MnCuAs in Pnma, interstitial Zn
functional: r²SCAN
ΔV on adding one Zn atom: 37.8 Å3
difference in total cell magnetic moment (with minus without one interstitial Zn atom): 0.03 Bohr magnetons

La18Ni12O41 in #8, Zn in an interstitial position
functional: r2SCAN+U
ΔV on adding one Zn atom: 28.0 Å3
difference in total cell magnetic moment (with minus without one interstitial Zn atom): 1.7 Bohr magnetons

MgHg4Te5 in I-4m2, interstitial Zn
functional: r2SCAN+rVV10
remark: with one Hg atom pushed out of its site
ΔV on adding one Zn atom: 11.7 Å3